Calculated properties

- the gas-phase dissociative electron attachment e⁻ + SnEtCl3 → SnEtCl2⁻ + Cl: CCSD(T)//ωB97X-D3(BJ) (remark: not checked against measurements) thermochemical onset at 0 K 0.66 eV
- gas-phase dissociative ionization e⁻ + Hf(OMe)3(SMe) → Hf(OMe)3 + SMe⁺ (rearranged) + 2 e⁻: B2GP-PLYP-D3(BJ)//ωB97X-D3(BJ) (remark: not checked against measurements) thermochemical onset at 0 K 11.84 eV
- gas-phase dissociative electron attachment e⁻ + Zr(NHMe)(NMe2)3 → Zr(NMe2)3 + NHMe⁻: B2GP-PLYP-D3(BJ)//ωB97X-D3(BJ) (remark: not checked against measurements) thermochemical onset at 0 K 3.68 eV
- dissociative electron capture by gaseous ZrF4(AsH3) to form atomic fluorine and ZrF3(AsH3)⁻ (a loose cluster of fragments): PBE0-D3(BJ)//ωB97X-D3(BJ) (remark: not checked against measurements) thermochemical onset at 0 K 5.82 eV
- electron-impact cracking of Fe(CO)3(N2) gas to Fe(CO)2(N2)⁺ + CO + 2e⁻: CCSD(T)//ωB97X-D3(BJ) (remark: not checked against measurements; a large triples correction; spin-contaminated) thermochemical onset at 0 K 8.33 eV
- gas-phase ion-pair formation e⁻ + Ru(CO)4(py) → Ru(CO)3(py)⁻ + CO⁺ + e⁻, py: pyridine: ωB97M-V//ωB97X-D3(BJ) (remark: not checked against measurements) thermochemical onset at 0 K 14.46 eV
- the gas-phase dissociative electron attachment e⁻ + Ti(SiMe3)(OMe)3 → Ti(SiMe3)(OMe)2⁻ + OCH3: PBE0-D3(BJ)//ωB97X-D3(BJ) (remark: not checked against measurements) thermochemical onset at 0 K 3.60 eV
- gas-phase dissociative ionization e⁻ + HNMe2 → NMe2⁺ (rearranged) + H + 2 e⁻, parent molecule: dimethylamine: B2GP-PLYP-D3(BJ)//ωB97X-D3(BJ) (remark: this method's mean absolute error is over its lab check's limit) thermochemical onset at 0 K 9.60 eV
- gas-phase dissociative electron attachment e⁻ + Se(NEt2)(OH) → Se(NEt2)⁻ + OH: ωB97M-V//ωB97X-D3(BJ) (remark: not checked against measurements) thermochemical onset at 0 K 1.08 eV
- the gas-phase dissociative ionization e⁻ + VCl3(NiPr2) → VCl3 + NiPr2⁺ (rearranged) + 2 e⁻: B2GP-PLYP-D3(BJ)//ωB97X-D3(BJ) (remark: not checked against measurements; spin-contaminated) thermochemical onset at 0 K 6.96 eV
- gas-phase dissociative electron attachment e⁻ + IrCp(CO)(NCMe) → Ir(CO)(NCMe)⁻ (rearranged) + Cp, NCMe: acetonitrile: ωB97M-V//ωB97X-D3(BJ) (remark: not checked against measurements) thermochemical onset at 0 K 1.83 eV
- gas-phase dissociative ionization e⁻ + YCl2(NEt2) → YCl2 + NEt2⁺ (rearranged) + 2 e⁻: PBE0-D3(BJ)//ωB97X-D3(BJ) (remark: not checked against measurements) thermochemical onset at 0 K 8.84 eV
- gas-phase dissociative ionization e⁻ + Si(OMe)3(dmp) → Si(OMe)3 + dmp⁺ (rearranged) + 2 e⁻, dmp: 3-dimethylaminopropyl: PBE0-D3(BJ)//ωB97X-D3(BJ) (remark: not checked against measurements) thermochemical onset at 0 K 8.88 eV
- gas-phase dissociative electron attachment e⁻ + TiCl3(hfac) → TiCl2(hfac) + Cl⁻, hfac: hexafluoroacetylacetonato: ωB97M-V//ωB97X-D3(BJ) (remark: not checked against measurements) thermochemical onset at 0 K -0.73 eV
- electron-impact ionization of the gaseous tetrahydrofuran adduct of Fe(CO)3 with loss of neutral THF, giving Fe(CO)3⁺ and 2 electrons, thf: tetrahydrofuran: PBE0-D3(BJ)//ωB97X-D3(BJ) (remark: not checked against measurements) thermochemical onset at 0 K 8.06 eV
- gas-phase dissociative electron attachment e⁻ + InCl2(hfac) → InCl(hfac) + Cl⁻, hfac: hexafluoroacetylacetonato: B2GP-PLYP-D3(BJ)//ωB97X-D3(BJ) (remark: not checked against measurements) thermochemical onset at 0 K 0.31 eV